{"formula": "Au3RbSe2", "sg": "P-3m1", "xc": "PBEsol", "bulk modulus K [GPa]": 16}
{"formula": "Ru5GeSi4", "sg": "P4/mmm", "xc": "PET-OMAD-S (machine-learned potential)", "bulk modulus K [GPa]": 243}
{"formula": "Ni4Al2Si5Ge", "sg": "P1", "xc": "SevenNet-l3i5 (machine-learned potential)", "bulk modulus K [GPa]": 144}
{"formula": "Sn2In3AlMn6Zr", "sg": "P-6m2", "xc": "PET-OMat-S (machine-learned potential)", "bulk modulus K [GPa]": 83}
{"formula": "Ni2FeMn", "sg": "R3m", "xc": "MEAM (force field)", "bulk modulus K [GPa]": 168}
{"formula": "AuPtCu7", "sg": "Imm2", "xc": "PET-OMAD-S (machine-learned potential)", "bulk modulus K [GPa]": 166}
{"formula": "Sn4Au2Sr3", "sg": "C2/m", "xc": "r2SCAN", "bulk modulus K [GPa]": 50}
{"formula": "RbGeVCl6", "sg": "P312", "xc": "PBEsol", "bulk modulus K [GPa]": 18}
{"formula": "Ni5Mn", "sg": "Cmmm", "xc": "MEAM (force field)", "bulk modulus K [GPa]": 181}
{"formula": "Mn4TaHf3", "sg": "P4/mmm", "xc": "r2SCAN", "remark": "doubtful", "bulk modulus K [GPa]": 56}
{"formula": "W2S3Se", "sg": "R3m", "xc": "rev-vdW-DF2", "bulk modulus K [GPa]": 57}
{"formula": "Sn6NiCoFe4", "sg": "Immm", "xc": "r2SCAN", "remark": "doubtful", "bulk modulus K [GPa]": 90}